Crystal & Symmetry & Case & Theory & Transverse speed of sound in a polycrystal [km/s] & Elastic Debye temperature [K] \\
\hline
triclinic Ba$_4$Hg$_2$AsP$_3$ & No. 1 & P1 order with 44% unlike pairs & MACE-MPA-0 (machine-learned potential) & 1.750 & 183.4 \\